DFT results

We ran r²SCAN on triclinic Mg$_2$HgZnSeTe$_3$ (space group P1, No. 1) and found that its harmonic mean of the directional hole effective masses is 0.303 m_e and its energy relative to the ordered Pmm2 structure is -11.30 meV per atom.

We ran GGA-PBEsol on K2BaPtO4 (space group I-4m2) and found that its refractive index at 193 nm is 2.347 and its k (193 nm) is 1.025.

When hexagonal Co$_4$PdRu$_3$ (space group P$\bar{6}$m2, No. 187) is calculated with MACE-MPA-0 (machine-learned potential) (remark: not the ground state), the single-crystal elastic constant C44 is 98.68 GPa, the VRH Poisson's ratio is 0.274, the longitudinal wave velocity of the polycrystalline aggregate is 5.844 km s⁻¹, the shear sound speed (polycrystalline) is 3.263 km s⁻¹ and the Debye temperature from elastic constants is 464.2 K.

We ran LDA on tetragonal AuSnBi (space group I4mm, No. 107) and found that its heat of formation is 0.02 eV/atom.

We ran HSE12 on tetragonal Rh$_4$Cu$_2$In$_2$BC (space group I4/mmm, No. 139) and found that its volume per atom is 13.3 Å^3/atom.

When Al8PAs3Sb4 (space group C2) (+1.5% uniaxial strain along [010], other dimensions held) is calculated with HSE06@PBE, the calculated E$_{gap}$ is 1.83 eV.

We ran HSE on TaCu2 (space group Immm) and found that its ⟨v$_F$⟩ is 6.261 10⁵ m/s.

When monoclinic Si$_3$Sb$_4$ (space group C2/m, No. 12) (at 7.5 GPa) is calculated with GGA-PBEsol, the N(E) within ~0.2 eV of E$_F$ is 0.455 states/eV per atom.

We ran BLYP on Co7Ga (space group I4/mmm) and found that its net spin moment is 1.20 μB/atom.

When tetragonal Zr$_4$WGe$_3$ (space group I4/mcm, No. 140) is calculated with r²SCAN, the heat of formation is -0.72 eV/atom.

We ran HSE on triclinic NaZnCdInS$_4$ (space group P1, No. 1) and found that its calculated E$_{gap}$ is 2.37 eV.

When rhombohedral ScBiS$_3$ (space group R3c, No. 161) (-1% biaxial strain in the (0001) plane) is calculated with r²SCAN (remark: doubtful: two programs disagree under PBEsol), the harmonic mean of the directional hole effective masses is 0.983 m_e.